DFT results

Q: What does HSE06 with spin-orbit coupling give for tetragonal CuInSnSe$_{4}$ [I$\bar{4}$]?
A: The electron density-of-states effective mass on the n side is 0.21 m₀ and the calculated smallest vertical gap relative to the band gap E$_{g}$ is 0.00 eV.

Task: estimate the HSE06 with spin-orbit coupling result for rhombohedral ordered BiSbTe$_{1.5}$Se$_{1.5}$ [R3m].
Answer: electron density-of-states effective mass on the n side 0.30 m₀ and calculated smallest vertical gap relative to the band gap E$_{g}$ 0.00 eV